When Pd₂Zn₃ (P-3m1, #164) is calculated with BEEF-vdW, the mean atomic volume is 17.0 Å^3/atom.
We ran LAK on HgFeC4N4S4 (I-4) and found that its electronic DOS in a window of about ±0.4 eV centered on the Fermi energy is 0.195 states/eV per atom, its spin polarization P close to the Fermi level is -99.84 % and its largest single-site spin moment (m_max) is 3.625 μB.
We ran MS1 on Ti₃VO₈ (Pm, #6) and found that its largest single-site spin moment (m_max) is 0.960 μB.
We ran LAK on Rb₂LiAlH₆ (Fm-3m, #225) and found that its lowest photon energy hν with α ≥ 10 μm⁻¹ is 5.506 eV, its power reflection coefficient at 589 nm is 9.034 %, its real part of the complex refractive index at 589 nm is 1.859, its imaginary refractive index (589 nm) is 0.000, its real part of the complex refractive index at 193 nm is 2.439 and its imaginary refractive index (193 nm) is 1.550.